First-principles data

yttrium tin selenide Y2SnSe (space group R-3m) / r2SCAN / enthalpy of formation -1.45 eV/atom
cadmium tin arsenide (CdSnAs2) (space group P-4m2) / r2SCAN+rVV10 / enthalpy of formation -0.16 eV/atom [lab value: CdSnAs2 (I-42d): formation enthalpy = -60.7 kJ/mol]
nickel palladium silicide Ni3PdSi4 (space group P2_1/m) / r2SCAN / enthalpy of formation -0.46 eV/atom
BeSiAsP (space group I2_12_12_1), spin-paired calculation / r2SCAN+rVV10 / enthalpy of formation -0.36 eV/atom
NdBiO2Cl2 (space group P4/nmm) / r2SCAN / enthalpy of formation -2.39 eV/atom
InLi4SbO6 (space group C2) / r2SCAN / enthalpy of formation -2.00 eV/atom
yttrium indium sulfide Y3InS6 (space group Cmc2_1) / r2SCAN / enthalpy of formation -1.99 eV/atom
bismuth palladium sulfide BiPdS (space group P2_13) / r2SCAN / enthalpy of formation -0.40 eV/atom